Calculated properties

Within HSE06 hybrid DFT, wurtzite AlN co-doped with Be (16.7% of cation sites) and Hf (16.7% of cation sites) (stress-free, one quasi-random Al32Be8Hf8N48 cell, single domain) (remark: not checked against measurements) is found to have a piezoelectric constant e33 of 2.52 C/m², a piezoelectric constant e31 of -0.49 C/m², a piezoelectric constant e15 of -0.10 C/m² and a piezoelectric constant e31,f of a clamped film of -1.73 C/m². Within r2SCAN meta-GGA, polar orthorhombic (Pca21) ZrO₂ with Gd on 6.25% of the cation sites and compensating vacancies on 1.56% of the O sites ((001) film at -3% biaxial strain, one quasi-random Zr30Gd2O63 cell, single domain, axis 1 the long one and 3 along the polarization as counted from fluorite) (remark: not checked against measurements; functionals disagree widely) is found to have a piezoelectric constant e33 of 0.75 C/m². polar o-HfO₂ with 12.5% of the cations replaced by Ti ((001) film at 0% biaxial strain, one quasi-random Hf28Ti4O64 cell, single domain, axis 1 the long one and 3 along the polarization as counted from fluorite) was studied in r2SCAN+rVV10 (remark: not checked against measurements), where its piezoelectric constant e33 equals -1.89 C/m², its piezoelectric constant e31 equals -3.06 C/m², its piezoelectric constant e32 equals -2.14 C/m², its piezoelectric constant e15 equals -0.51 C/m² and its piezoelectric constant e24 equals 0.67 C/m². Within r2SCAN meta-GGA, wurtzite GaN with Ca on 25% of the cation sites and Hf on 25% of the cation sites (stress-free, one quasi-random Ga24Ca12Hf12N48 cell, single domain) (remark: not checked against measurements) is found to have a piezoelectric constant e33 of 1.82 C/m², a piezoelectric constant e31 of -0.51 C/m², a piezoelectric constant e15 of -0.23 C/m² and a piezoelectric constant e31,f of a clamped film of -1.71 C/m². wurtzite AlN co-doped with Mg (8.33% of cation sites) and Zr (8.33% of cation sites) ((0001) film at +2% biaxial strain, one quasi-random Al40Mg4Zr4N48 cell, single domain) was studied in GGA-PBEsol (remark: not checked against measurements), where its piezoelectric constant e33 equals 2.60 C/m², its piezoelectric constant e31 equals -0.61 C/m², its piezoelectric constant e15 equals -0.21 C/m² and its piezoelectric constant e31,f of a clamped film equals -1.94 C/m². Within r2SCAN meta-GGA, polar orthorhombic (Pca21) Hf0.5Zr0.5O2 with Mg on 3.12% of the cation sites, compensating vacancies on 1.56% of the O sites and uncompensated vacancies on 3.12% of the O sites (stress-free, one quasi-random Zr16Hf15MgO61 cell, single domain, axis 1 the long one and 3 along the polarization as counted from fluorite) (remark: not checked against measurements) is found to have a piezoelectric constant e33 of -1.14 C/m², a piezoelectric constant e31 of -1.04 C/m², a piezoelectric constant e32 of -1.19 C/m², a piezoelectric constant e15 of -0.04 C/m² and a piezoelectric constant e24 of 0.90 C/m². wurtzite AlN co-doped with Mg (8.33% of cation sites) and Si (8.33% of cation sites) ((0001) film at 0% biaxial strain, one quasi-random Al40Mg4Si4N48 cell, single domain) was studied in DFT-LDA (remark: not checked against measurements), where its piezoelectric constant e33 equals 1.64 C/m², its piezoelectric constant e31 equals -0.65 C/m², its piezoelectric constant e15 equals -0.37 C/m² and its piezoelectric constant e31,f of a clamped film equals -1.18 C/m². Within GGA-PBEsol, wurtzite GaN with Nd on 4.17% of the cation sites (stress-free, one quasi-random Ga46Nd2N48 cell, single domain) (remark: not checked against measurements) is found to have a piezoelectric constant e33 of 0.82 C/m², a piezoelectric constant e31 of -0.44 C/m², a piezoelectric constant e15 of -0.32 C/m² and a piezoelectric constant e31,f of a clamped film of -0.67 C/m². polar orthorhombic (Pca21) HfO₂ with In on 6.25% of the cation sites and compensating vacancies on 1.56% of the O sites ((001) film at +2% biaxial strain, one quasi-random Hf30In2O63 cell, single domain, axis 1 the long one and 3 along the polarization as counted from fluorite) was studied in r2SCAN meta-GGA (remark: not checked against measurements), where its piezoelectric constant e33 equals -1.83 C/m², its piezoelectric constant e31 equals -3.22 C/m², its piezoelectric constant e32 equals -1.69 C/m², its piezoelectric constant e15 equals -0.56 C/m² and its piezoelectric constant e24 equals 0.39 C/m². w-AlN:Y with Y at 33.3% of cation sites ((0001) film at 0% biaxial strain, one quasi-random Al32Y16N48 cell, single domain) was studied in r2SCAN meta-GGA (remark: not checked against measurements), where its piezoelectric constant e33 equals 2.04 C/m², its piezoelectric constant e31 equals -0.80 C/m², its piezoelectric constant e15 equals -0.41 C/m² and its piezoelectric constant e31,f of a clamped film equals -1.87 C/m². Within r2SCAN meta-GGA, w-GaN:Y with Y at 33.3% of cation sites ((0001) film at -2% biaxial strain, one quasi-random Ga32Y16N48 cell, single domain) (remark: not checked against measurements) is found to have a piezoelectric constant e33 of 1.25 C/m², a piezoelectric constant e31 of -0.75 C/m², a piezoelectric constant e15 of -0.55 C/m² and a piezoelectric constant e31,f of a clamped film of -1.38 C/m². Within GGA-PBEsol, wurtzite BeO with Mg on 8.33% of the cation sites (stress-free, one quasi-random Be44Mg4O48 cell, single domain) (remark: not checked against measurements) is found to have a piezoelectric constant e33 of 0.77 C/m², a piezoelectric constant e31 of -0.34 C/m², a piezoelectric constant e15 of -0.12 C/m² and a piezoelectric constant e31,f of a clamped film of -0.55 C/m².